First-principles data

* PbVO3 in P4mm: r²SCAN+U mean local plus induced spin moment per V atom 1 μB
* Ba2AlRuO6 in Fm-3m: r2SCAN mean local plus induced spin moment per Ru atom 2.88 μB
* VNi4Pt4 in I4/mmm: r2SCAN mean local plus induced spin moment per V atom 2.48 μB
* trigonal IrPdTeO6 in P-31c: r2SCAN mean local plus induced spin moment per Pd atom 1.47 μB, mean local plus induced spin moment per Ir atom 0.47 μB